rev-vdW-DF2 run on adsorbed NH2 on Ru(0001) with preadsorbed PF3 at 2.9 per nm², 1.02 nm² cell finished: q_ads (Bader) = -0.29 e, adsorbate-induced work function change = -0.27 eV, largest harmonic frequency of the adsorbed species = 3404 cm-1
BEEF-vdW on rev-vdW-DF2 geometries run on bare rutile GeO2(110), ordered monolayer of the amine C12H27N (R-NH2 → RNH2*, R = dodecyl), 4.2 molecules per nm², 3 per cell (remark: this kind of calculation missed its lab check; sensitive to the slab's thickness; such changes were mostly too negative; not every molecule is bonded to the surface) finished: work function change upon coating (vacuum level shift, no band bending) = -2.90 eV
PBE0-D3(BJ)//ωB97X-D3(BJ) run on post-reaction complex for the gas-phase ligand metathesis Ir(CH3)3F3 + Al(CH3)3 → Ir(CH3)4F2 + Al(CH3)2F, doublet (remark: not checked against measurements; strong spin-orbit coupling is left out) finished: enthalpy relative to the separated reactants at 298 K = -295.1 kJ mol⁻¹
r2SCAN run on monoclinic HfO2, defect pair of oxygen-site carbon and hafnium-site lanthanum, on the O site with 3 Hf neighbours at a mean 2.08 Å, net spin 2 μB at charge +1 and 1 μB at charge 0, in a metastable form at charge 0 (remark: it has rearranged away from the named sites; one charge is never the lowest (negative U); such values missed their lab check) finished: lattice relaxation energy in charge state +1, starting from the relaxed structure of charge state 0 = 1.16 eV, Huang–Rhys factor in charge state +1, starting from the geometry of charge state 0 = 38, 1D effective phonon energy ħΩ, charge +1, +1/0 CCD = 25 meV, lattice relaxation energy in charge state 0, starting from the relaxed structure of charge state +1 = 1.01 eV, Huang–Rhys factor in charge state 0, starting from the geometry of charge state +1 = 32, 1D effective phonon energy ħΩ, charge 0, +1/0 CCD = 26 meV
HSE06 on r²SCAN geometries run on amorphous In-Ga oxide (In:Ga = 2:1), O atom (bonded to 2 In and 1 Ga; to 3 In and 1 Ga without the defect; 3.56 Å from the defect) at interstitial H (charge -1; as a hydroxyl; nearest metals Ga at 2.4 Å, In at 2.5 Å, In at 2.6 Å, In at 2.6 Å and In at 2.9 Å) (remark: such values missed their lab check; a learned potential made the glass; it may ionize in a larger cell; metals trap two of the electrons, and in HSE06 such forms are almost never as stable as charge +1) finished: ¹⁷O quadrupolar coupling constant C_Q = 4.47 MHz
rev-vdW-DF2 run on SiH4 adsorbed on Mo(321) precovered with 7.2 Cl per nm², 1.11 nm² cell (remark: an adsorbed state may be short-lived; it may split as it lands) finished: minimum bond length from adsorbed-species silicon to surface molybdenum = 2.58 angstrom, minimum bond length from adsorbed-species hydrogen to surface molybdenum = 1.84 angstrom, max. Si-H bond length (adsorbate) = 1.73 angstrom
r2SCAN run on InGaZnO4 quenched into the amorphous state at 270 K ps⁻¹, O atom (bonded to 1 In, 1 Ga and 2 Zn; 3.13 Å from the defect) at an O vacancy with one H 4.0 Å away (charge +1; as H on metal; the missing O was bonded to 1 In and 2 Zn; the metals nearest to the vacant site are Zn at 1.8 Å, In at 2.2 Å, Zn at 2.3 Å, In at 2.8 Å and Ga at 3.1 Å) (remark: such values missed their lab check; a learned potential made the glass; includes a lasting rearrangement of the glass) finished: ¹⁷O quadrupolar coupling constant C_Q = 3.88 MHz, quadrupolar asymmetry = 0.54
r²SCAN on HSE06 geometries run on α-Al2O3, defect pair of aluminum-site germanium and aluminum-site hafnium, charge -1, spin 1/2, about C3 symmetry, nucleus: O with 4 Al at 1.81 to 2.02 Å, 4.2 Å from the atom with the most spin, mean of 3 alike (remark: the sign means little, as η is near 1) finished: C_Q(¹⁷O) = 2.05 MHz
HSE06 on r²SCAN+rVV10 geometries run on perovskite-type SrZrO3 incorporating 2 H in the interstices and 1 vacancy on the Sr sublattice per 8 formula units, lowest arrangement found, stress-free, space group Pm (remark: not checked against measurements) finished: calculated energy band gap = 5.08 eV
r²SCAN on HSE06 geometries run on diamond (C), substitutional indium impurity, charge +1, spin 1, about C3v symmetry, nucleus: C with 4 C at 1.51 to 1.55 Å, 2.27 Å from the atom with the most spin, mean of 3 alike (remark: in a test radical the isotropic part was over 25% off the all-electron value) finished: isotropic ¹³C hyperfine coupling constant = 10.5 MHz, ¹³C anisotropic hyperfine parameter b (A∥ = a + 2b) = 2.34 MHz
r²SCAN-D4//ωB97X-D3(BJ) run on gas-phase dissociative ionization e⁻ + LaCl3(PMe3) → LaCl3 + PMe3⁺ + 2 e⁻ (remark: not checked against measurements) finished: thermochemical onset at 0 K = 8.77 eV
RPBE-D3(0) on r²SCAN+rVV10 geometries run on one Br atom on free-standing graphene with a divacancy whose 4 rim atoms are replaced by N (remark: r2SCAN+rVV10 missed the one such barrier measured; the atom probably desorbs more easily than it passes; partly strain, at r2SCAN+rVV10's lattice constant) finished: penetration barrier through the sheet from the landing site = 3.59 eV
PBEsol run on Si2V (P6_222), defect pair of hydrogen in an interstitial position and a vanadium vacancy (remark: not checked against measurements) finished: ΔE_f relative to the most stable H site (V-rich limit set by E_f = 0 for a native defect) = 3.10 eV, ΔE_f relative to the most stable H site (Si-rich limit set by E_f = 0 for a native defect) = 0.00 eV, defect formation energy relative to the lowest-energy H site, with chemical potentials halfway between their extremes = 1.32 eV
r²SCAN on HSE06 geometries run on zinc blende GeSi, cobalt in an interstitial position, an ordered alloy, charge 0, spin 3/2, about Td symmetry, nucleus: Ge with 4 Si at 2.40 to 2.43 Å and 1 Co at 2.80 Å, 2.8 Å from the atom with the most spin, mean of 6 alike finished: site spin magnetisation (Voronoi-cell integration) = 0.002 electrons
TASK run on an O vacancy with added H near the interface of amorphous ZrO2 on amorphous Al2O3, 0.6 Å into the amorphous ZrO2 from interface 1 (remark: one site in one model; a metastable level in HSE06; the passivant doesn't stay bonded at the defect; a nearby site is lower; a lower state of another sort isn't counted; includes a wider rearrangement of the stack; its depth differs with its charge; the same calculation in HSE06 missed its lab check) finished: (+3/+2) charge transition level above the a-ZrO2 VBM = 3.57 eV
ωB97M-V//ωB97X-D3(BJ) (ωB97X-V for some structures) run on the gas-phase oxidative addition Ru(C6H6) + HBr → RuH(C6H6)Br (remark: this method missed its lab check on transition metals' reaction enthalpies) finished: molar reaction enthalpy Δ_rH at T = 298 K = -237.2 kJ mol⁻¹, Gibbs free energy of reaction at 100 °C and 1 bar = -187.1 kJ mol⁻¹, Gibbs free energy of reaction at 200 °C and 1 bar = -173.1 kJ mol⁻¹, Gibbs free energy of reaction at 300 °C and 1 bar = -159.0 kJ mol⁻¹, Gibbs free energy of reaction at 400 °C and 1 bar = -144.8 kJ mol⁻¹
DD-r²SCAN run on wurtzite GaN (P63mc), interstitial Ta, net spin 1 μB at charge +2 and 0 μB at charge +1, in a metastable form at charge +2 (remark: the same atoms are lower as another defect; such barriers missed their lab check, and real ones can be far lower) finished: ΔE_b for electron capture, q = +2 (classical, from potential energy curves along the configuration coordinate) = 0.27 eV, activation barrier for capture of an electron at charge +2, Marcus model = 0.14 eV
r²SCAN ΔSCF on HSE06 geometries run on Al2O3 on GaN(0001), Ga atom (bonded to 1 H at 1.66 Å and 3 N at 1.92 to 1.94 Å; bonded to the added H; 0.9 Å into the GaN from the interface at the Ga face (0001) of GaN) at an O vacancy with added 2 H (charge +2; 0.9 Å into the amorphous Al2O3 from the interface at the Ga face (0001) of GaN) in a stack (remark: atoms' shifts narrowly missed their lab check; one small model of the interface; the glass has partly ordered) finished: Ga 2p XPS peak shift towards higher binding energy from the mean peak position inside defect-free GaN = 0.82 eV
a mean-field microkinetic model on rev-vdW-DF2 (worse than guessing on published processes) run on thermal ALD of ZrAl3 on Al-terminated D023-ZrAl3(110) from Zr(N(CH3)2)3Cp, then AlH3(N(CH3)3), doses: 10 Pa for 2 s then 100 Pa for 10 s, with 5 s purges (remark: this model missed its lab check; the model has no sink for the precursor's carbon, so any that stays limits growth; the cycles deposit an excess of the co-reactant's metal; the co-reactant alone keeps depositing its own metal) finished: net growth per cycle (GPC) of Al at 200 °C = 1.2e+06 atoms/nm², net growth per cycle (GPC) of Zr at 200 °C = 0.00 atoms/nm², net growth per cycle (GPC) of Al at 300 °C = 1.1e+07 atoms/nm², net growth per cycle (GPC) of Zr at 300 °C = 0.00 atoms/nm²
RPBE-D3(0) on r²SCAN+rVV10 geometries run on lone CO molecule on free-standing monolayer h-BN with a 13-atom three-ring hole centred on one B, each of its 9 rim atoms carrying one H (remark: r2SCAN+rVV10 missed its lab check on the few such cases measured) finished: E_ads (physisorption, negative = bound) = -0.201 eV
LAK on r²SCAN geometries run on amorphous multicomponent oxide with In, Ga and Zn cations in a mole ratio of 2:3:1, In atom (bonded to 5 O and 1 H; to 6 O without the defect; 2.13 Å from the defect) at an O vacancy holding one H (charge -1; as H on metal; the missing O was bonded to 2 In, 1 Ga and 1 Zn; nearest metals In at 2.1 Å, Zn at 2.1 Å, Ga at 2.3 Å, In at 2.9 Å and Ga at 3.4 Å) (remark: such values missed their lab check, which had only other elements; a learned potential made the glass; it may ionize in a larger cell; metals trap two of the electrons, and in HSE06 such forms are almost never as stable as charge +1) finished: ¹¹⁵In NMR quadrupolar coupling parameter C_Q = 332 MHz
HSE06 ΔSCF on r²SCAN geometries run on amorphous multicomponent oxide with In, Ga and Zn cations in a mole ratio of 3:1:1, metal with a share of the trapped electrons at an O vacancy (charge 0) (remark: not checked against measurements; a learned potential made the glass; some sites may ionize in a larger cell; some sites aren't minima in HSE06; some sites include a lasting rearrangement of the glass) finished: In 3d XPS binding-energy shift from the element's average in the defect-free film (mean over the 8 sites 5-fold coordinated by O) = -0.42 eV
r2SCAN run on amorphous multicomponent oxide with In, Ga and Zn cations in a mole ratio of 3:2:1, Ga atom (bonded to 4 O; 2.47 Å from the defect) at interstitial H (charge +1; as a hydroxyl; nearest metals Ga at 2.5 Å, In at 2.7 Å, Zn at 2.8 Å, Ga at 3.1 Å and In at 3.1 Å) (remark: such values missed their lab check; a learned potential made the glass; includes a lasting rearrangement of the glass) finished: ⁷¹Ga NMR quadrupolar coupling parameter C_Q = -11.8 MHz, quadrupolar asymmetry = 0.81
r²SCAN+rVV10 on rev-vdW-DF2 geometries run on clean Ag(111) single-crystal surface, ordered monolayer of the alcohol C12H26O (R-OH → RO* + ½ H2, R = dodecyl), 4.63 molecules per nm², 1 per cell (remark: this kind of calculation missed its lab check; such changes were mostly too negative) finished: work-function modification Δϕ due to the coating = -0.79 eV
PBEsol run on zinc blende AlAs, vacancy-assisted diffusion of substitutional indium on aluminum sites, path: the lowest for long-range travel, charge -3 (remark: not checked against measurements) finished: diffusion barrier = 1.69 eV
r2SCAN run on amorphous In-Ga-Zn oxide (In:Ga:Zn = 3:1:2), O atom (bonded to 2 In and 2 Zn; to 3 In and 1 Zn without the defect; 2.58 Å from the defect) at an O vacancy holding two H (charge 0; as two H on metals; the missing O was bonded to 4 In; nearest metals In at 2.1 Å, In at 2.2 Å, In at 2.5 Å, In at 2.5 Å and Ga at 3.6 Å) (remark: such values missed their lab check; a learned potential made the glass) finished: ¹⁷O quadrupolar coupling constant C_Q = -3.06 MHz, quadrupolar asymmetry = 0.36
rev-vdW-DF2//r²SCAN+rVV10 run on a-Si3N4 with 4.3 NH2/nm² and 4.3 NH/nm², etch step (*N)2(*NH)Si(NH2) + HF(g) + H2O(g) → (*N)2(*NH)SiF + H2O(g) + NH3(g) (HF replacing NH2, with H2O as the proton's relay), at the Si that starts bonded to N at 1.71, N at 1.71, N at 1.81 and N at 1.85 Å, whose 1.71 Å bond breaks, 1.16 nm² cell (remark: not checked against measurements; its edge-sharing tetrahedra may be unusually reactive; one patch of a glass that a learned potential made; one site of one small amorphous model; the surface is metastable, as it has a lower form) finished: ΔE (separated reactants → separated products) = -0.92 eV, E(adsorbed products) − E(separated reactants) = -1.88 eV, energy to remove the two co-adsorbed product molecules to the gas phase = 0.96 eV
HSE06 run on an O vacancy near the interface of SiO2 on the polar faces of GaN, 1.2 Å into the amorphous SiO2 from interface 1, the Ga face, (0001), of GaN against SiO2 (remark: one site in one model; shallow levels aren't counted) finished: equilibrium charge state with E_F = E_VBM of GaN = 2 e, stable charge q at the GaN conduction-band edge Fermi level position = 0.00 e
LDA run on a bilayer of BiTeI (Te-Bi-I from the bottom) sliding from AbC AcB to AbC BaC stacking, sites lettered from the bottom, anions in capitals (remark: not checked against measurements; the LDA lacks long-range dispersion) finished: E_b in AbC BaC stacking = 11.37 meV/Å^2
r²SCAN ΔSCF on r²SCAN+rVV10 geometries run on fluorinated wurtzite ZnO(10-10), with 11.9 F per nm², surface Zn atom (bonded to 2 O and F, and to Cl of the adsorbate; 1.2 Å below the adsorbate-free surface's top heavy atom) beside reacted SiMe3Cl (split into C3H9Si (on F) and Cl (on Zn)), coverage 0.75 per nm² (remark: its lab check passed, but had no case like this; the surface is metastable, as it has a lower form; its calibration, in a metal, may not carry over; other products may be lower) finished: Zn 2p3/2 binding energy (referenced to the vacuum level of the adsorbate-free surface, calibrated to one measured line) = 1028.16 eV
r²SCAN with half a core hole run on amorphous gallium-zinc oxide (1:2 Ga:Zn), O atom (neighbours Ga at 1.85 Å (which has 4 O), Zn at 1.97 Å (3 O), Zn at 2.06 Å (3 O), Zn at 2.09 Å (5 O); 2.75 Å from the defect) at an O vacancy (charge 0; the missing O was bonded to 1 Ga and 2 Zn; nearest metals Ga at 1.5 Å, Zn at 1.6 Å, Zn at 2.0 Å, Ga at 3.1 Å and Zn at 3.6 Å), 1 eV broadening, energy scale calibrated to ZnO's measured peak (remark: such values missed their lab check; a learned potential made the glass) finished: photon energy at which the O K-edge absorption cross section first reaches 0.25 Mb = 531.70 eV, centre of gravity of the oxygen K-edge X-ray absorption spectrum over 528–548 eV = 539.01 eV, oxygen K-edge absorption peak energy (1st of 2 peaks) = 537.2 eV, absorption peak position E_peak at the O K edge (peak 2 of 2) = 542.2 eV
r2SCAN run on Ta substituting for Ni at the Σ5 (310)[001] symmetric tilt grain boundary in CsCl-type NiAl, one solute atom per 0.78 nm² (remark: not checked against measurements; the host has moments that may be an artifact) finished: surface segregation energy from a substitutional site in bulk NiAl, solute left at its as-cleaved site (negative if bound) = -0.77 eV